{"compound": "MgB7", "space_group": "Imma", "system": "Zn on the B site (site 1 of 5), 1 in 28", "method": "HSE06", "remark": "doubtful: it includes the strain energy of another functional's geometry", "energy of substitution [eV]": 4.38}
{"compound": "ordered MgSe0.25Te0.75", "space_group": "Amm2", "method": "PBEsol", "volume [Å^3/atom]": 31.5}
{"compound": "Cu2Cr3SbSe8", "space_group": "R-3m", "system": "neutral H interstitial defect, 28-atom cell", "method": "HSE06", "net spin magnetic moment per cell [Bohr magnetons]": 16.99, "highest spin magnetic moment among all atomic sites [Bohr magnetons]": 3.021}
{"compound": "Mo2Al (10-11)", "space_group": "P-3m1", "system": "11.0 Å film", "method": "HSE06", "calculated band gap [eV]": 0.00}
{"compound": "YScAuAg", "space_group": "F-43m", "system": "neutral Sc antisite on the Au site, 32-atom cell, from the pure elements", "method": "HSE06", "remark": "doubtful: it includes the strain energy of another functional's geometry", "E_form [eV]": 2.49}
{"compound": "BiGaO3", "space_group": "Cm", "system": "neutral Ga antisite on the Bi site, 30-atom cell", "method": "PBEsol", "calculated maximum bandgap in the neighbourhood of the Fermi energy [eV]": 2.478, "calculated occupied-unoccupied gap [eV]": 2.478}
{"compound": "NaAgCdSe2", "space_group": "P3m1", "system": "(11-20) surface, 4.3 Å film", "method": "HSE06", "ionisation energy [eV]": 5.20}
{"compound": "PdAuSb2 (10-10)", "space_group": "P-3m1", "system": "11.1 Å film", "method": "r2SCAN+SOC", "calculated band gap [eV]": 0.00}
{"compound": "ZnSe", "system": "Pb on the Zn site, 12.5% Pb", "method": "r2SCAN", "lattice constant a [Å]": 5.823, "doped-site bond distance d_avg, averaged over the 4 nearest neighbours [Å]": 2.806, "relative change in volume per atom [%]": 8.583}
{"compound": "CoCuSn4 (11-20)", "space_group": "R-3m", "system": "6.6 Å film", "method": "r2SCAN", "calculated band gap [eV]": 0.00}
{"compound": "MgSc3S", "space_group": "Pm-3m", "system": "Mn substituting for Mg, 1 in 8", "method": "r2SCAN", "remark": "doubtful", "density of electronic states g(E) within roughly 0.4 eV on either side of the Fermi level [states/eV per atom]": 0.720}
{"compound": "KN3 (11-20)", "space_group": "R-3m", "system": "4.1 Å film", "method": "r2SCAN+rVV10", "conduction band minimum below the vacuum level [eV]": 0.75}
{"compound": "Cu2Sb-type MnAlGe", "space_group": "P4/nmm", "system": "Fe on the Al site, 1 in 8", "method": "HSE06", "density of electronic states g(E) within roughly 0.4 eV on either side of the Fermi level [states/eV per atom]": 0.320, "spin polarisation near the Fermi level [%]": -30.31, "net spin magnetic moment per cell [Bohr magnetons]": 29.29, "highest spin magnetic moment among all atomic sites [Bohr magnetons]": 3.556}
{"compound": "Hf5Ga2N3", "space_group": "R-3m", "system": "neutral Hf interstitial, 40-atom cell", "method": "r2SCAN", "density of electronic states g(E) within roughly 0.4 eV on either side of the Fermi level [states/eV per atom]": 0.356}
{"compound": "TiPdSi", "space_group": "P-62m", "system": "Mn on the Ti site, 1 in 9", "method": "r2SCAN", "lattice constant a [Å]": 6.419, "lattice constant c [Å]": 3.727, "doped-site bond distance d_avg, averaged over the 11 nearest neighbours [Å]": 2.803, "relative change in volume per atom [%]": -0.073}
{"compound": "KBr3", "space_group": "P-1", "method": "r2SCAN", "calculated smallest direct gap [eV]": 1.978}
{"compound": "CsLiHgTe2", "space_group": "I-4m2", "system": "Zn substituting for Li, 1 in 5", "method": "PET-OMat-S (machine-learned potential)", "energy of substitution [eV]": 1.50}
{"compound": "ZrTiTa2Si8", "space_group": "Amm2", "method": "HSE12", "density of electronic states g(E) within roughly 0.4 eV on either side of the Fermi level [states/eV per atom]": 0.318}
{"compound": "BaPd5Ga2", "space_group": "Immm", "method": "SOGGA", "calculated band gap [eV]": 0.00}
{"compound": "double perovskite Ca2FeSbO6", "system": "neutral vacancy on the Ca sublattice, 40-atom cell, from the pure elements", "method": "r2SCAN", "remark": "not the ground state", "E_form [eV]": 8.89}
{"compound": "NaZnSeH", "space_group": "R-3m", "system": "neutral vacancy on the Se sublattice, 32-atom cell, from the pure elements", "method": "PBEsol", "E_form [eV]": 3.55}
{"compound": "Cs3PtO4 (100)", "space_group": "I4/mmm", "system": "10.1 Å film", "method": "r2SCAN", "density of electronic states g(E) within roughly 0.2 eV on either side of the Fermi level [states/eV per atom]": 1.427}
{"compound": "Cs3H2F (100)", "space_group": "I4/mmm", "system": "10.8 Å film", "method": "HLE17", "conduction band minimum below the vacuum level [eV]": 1.13}
{"compound": "Rb5NaO2Te", "space_group": "P4/mmm", "system": "neutral Na vacancy, 36-atom cell", "method": "PBEsol", "net spin magnetic moment per cell [Bohr magnetons]": 1, "highest spin magnetic moment among all atomic sites [Bohr magnetons]": 0.331}